Simulation summary

According to r²SCAN, rhombohedral MgCaSe₂ in R3m has a D_calc of 3.016 g/cm3, an average nearest-neighbor distance ⟨dNN⟩ of 2.636 angstrom, a unit-cell parameter a of 4.384 angstrom, a c-axis length of 22.06 angstrom and an average Ca-site bond length (4 nearest neighbors) of 2.794 angstrom.